Simulation summary

PET-MAD-S 1.6 (machine-learned potential) gives Cu2InGa4 [C2/m] (remark: without LO-TO splitting) a maximum zone-center phonon frequency (no LO-TO splitting) of 272 cm⁻¹. PET-OMat-S (machine-learned potential) gives rhodium gallium oxide (RhGa₂O₆) [Pnnm] (remark: without LO-TO splitting) a maximum zone-center phonon frequency (no LO-TO splitting) of 655 cm⁻¹. PBEsol predicts that Ag₈In₂SnPbSb₄ [Cmmm] (remark: without LO-TO splitting) has a maximum zone-center phonon frequency (no LO-TO splitting) of 146 cm⁻¹. r2SCAN predicts that RhCoCdAl intermetallic [F4̄3m] (remark: doubtful: the cells may be in different spin or electronic states, so their differences needn't come from the stated change; without LO-TO splitting) has a maximum zone-center phonon frequency (no LO-TO splitting) of 266 cm⁻¹.